Calculated properties

We ran DFT (LDA) on Sc4Zr2Al2SiC in I4/mmm (remark: doubtful: it includes the strain energy of another functional's geometry) and found that its E_mix (ref. Sc2ZrAlC and Sc2ZrAlSi, both P4/mmm) is -6.876 meV atom⁻¹.